DFT results

At the r2SCAN level, neutral V_Sb (next to 2 Ga and 2 In) in Ga3InSb3As [Amm2] (pure-element reservoirs, 32-atom supercell) shows a formation energy of 1.68 eV.

According to PBE0+D3(BJ)-ATM, AlCu2InO4 [P-3m1] has a calculated widest gap near the Fermi level of 2.762 eV and a calculated gap between filled and empty levels of 2.762 eV.

According to PET-OMat-S (machine-learned potential), neutral H_i in c-Si (pure-element reservoirs, 32-atom supercell) has a formation energy of 1.36 eV.

At the r2SCAN+SOC level, a (100) slab of RhThSi3 [I4mm] (4.2-Å-thick slab) shows a calculated band gap of 0.00 eV. Measurements on bulk RhThSi3 (tI10, I4mm) find a band gap of 0 eV (a metal, no gap).

At the PBE+D3(BJ) level, Cl_Se (3-fold site) in Sb4Se3Te3 [C2/m] (8.33% Cl substitution) shows a calculated gap between filled and empty levels of 0.000 eV.

At the PBEsol level, a (100) slab of AlIn4P4Sb [I-4] (14.0-Å-thick slab) shows an ionization potential of 4.58 eV.

According to MACE-MPA-0 (machine-learned potential), the (0001) surface of corundum-type In2O3 [R-3c] (7.3 Å film) has a surface energy of 1.07 J/m².

At the AM05 level, the (001) surface of galena (PbS) [Fm-3m] (6.0 Å film) shows a calculated band gap of 1.57 eV. Experiment gives bulk PbS (Fm-3m) a band gap of 0.41 eV (bulk).

According to RPBE, a (11-20) slab of GaInSbAs [R3m] (8.8-Å-thick slab) (remark: doubtful: it includes the strain energy of another functional's geometry) has a surface energy of 0.19 J/m².

At the r2SCAN+rVV10 level, a film, in (100) orientation, of RuWO4 (~10 Å slab cut parallel to {110} of the tetragonal parent structure, with Se occupying the outermost O sites) shows a net magnetic moment of 0.14 μB per atom.

According to LDA, a (11-20) slab of ZnGeN2 [R3m] (6.4-Å-thick slab) has an ionization potential of 5.90 eV.

At the PBE level, VTa2C3 [I4/mmm] shows a density of states within about 0.4 eV of the Fermi level of 0.433 states/eV per atom, a shear modulus (Hill average) of 209.9 GPa, a Young's modulus (Hill average) of 513.2 GPa, an elastic constant C11 of 607.8 GPa, an elastic constant C12 of 233.2 GPa and an elastic constant C13 of 116.3 GPa.

According to r2SCAN, Ba_Cs in AgCsF3 [I4/mcm] (site fraction 1/6) has a lattice constant a of 6.322 Å, a lattice constant c of 8.738 Å, a mean distance from the doped site to its 12 nearest neighbours of 2.957 Å and a change in volume per atom of -0.593 %.

At the WC level, Ta2Y5LaO14 [C2/m] (remark: doubtful: it includes the strain energy of another functional's geometry) shows an energy of mixing from La3TaO7 and Y3TaO7 in the Cmcm structure of -18.47 meV/atom.

According to PBE, a (11-20) film of VTaC2 (about 9 Å thick ({110} on the underlying cubic axes)) has a density of states within about 0.2 eV of the Fermi level of 0.472 states/eV per atom.

According to HSE06, a 2D sheet of SnZrS4 [P2/m] (3L) has an electron affinity of 6.21 eV.

According to HSE06@PBE, the (11-20) surface of Zn2SSe [R3m] (5.8 Å film) has an ionization potential of 6.54 eV.

At the PBE level, a (001) slab of Ge2Si3 [C2/m] (16.1-Å-thick slab passivated with hydrogen) shows an ionization potential of 4.72 eV.

At the PBE level, a (11-20) slab of Al2CS [R-3m] (8.0-Å-thick slab) shows a mean distance to the nearest neighbour of 2.113 Å, a distance between the film's outermost nuclei of 6.780 Å and a shortest distance between two atoms of 1.976 Å.

At the PBE level, a 2D sheet of BiSbTe3 shows an ionization potential of 5.20 eV.

At the r2SCAN level, neutral V_N (site 3 of 4) in Sc2YN3 [P2/m] (cell size N_atoms = 24) shows a mean outward shift of the defect site's first shell of neighbours of 0.067 Å and a largest shift of a host atom of 0.121 Å.

At the r2SCAN level, Sn_Ga in AlGa2As3 [Cm] (site fraction 1/10) (remark: doubtful: it includes the strain energy of another functional's geometry) shows a substitution energy of 1.75 eV.

According to PBE+D3(BJ), a neutral In vacancy (next to 1 In and 3 S) in InGaSSe [P3m1] (48-atom cell) has a mean outward shift of the defect site's first shell of neighbours of -0.778 Å and a largest shift of a host atom of 1.367 Å.

According to HSE06, a (11-20) slab of GeMg2Se3 [P-3m1] (3.9-Å-thick slab) has an ionization potential of 6.30 eV.